DFT results

formula, system, method, remark, result
freestanding (100)-oriented antipolar Pbca ZrO2 thin film with a thickness of 6 cation layers, "orientation given for a 10.1 × 5.3 × 5.1 Å bulk cell, each surface carrying 2 adsorbed H2O per 27 Å²", r2SCAN+rVV10, not checked against measurements, "effective coordination number (ECN) in cation layer 1 from the surface, top and bottom averaged 6.7; effective coordination number (ECN) in cation layer 2 from the surface, top and bottom averaged 6.8; effective coordination number (ECN) in cation layer 3 from the surface, top and bottom averaged 6.8"
unsupported 6-cation-layer (001) slab cleaved from ferroelectric o-HfO2 (Pca21), "polarization along c, 1 OH⁻ adsorbed on the positive surface and 1 H⁺ on the negative surface per 26 Å² cell", r2SCAN+rVV10, not checked against measurements, "layer-resolved ECoN, cation layer 1 from the positive (P+) polar surface 5.5; layer-resolved ECoN, cation layer 2 from the positive (P+) polar surface 6.8; layer-resolved ECoN, cation layer 3 from the positive (P+) polar surface 6.8; layer-resolved ECoN, cation layer 4 from the positive (P+) polar surface 6.8; layer-resolved ECoN, cation layer 5 from the positive (P+) polar surface 6.7; layer-resolved ECoN, cation layer 6 from the positive (P+) polar surface 5.8"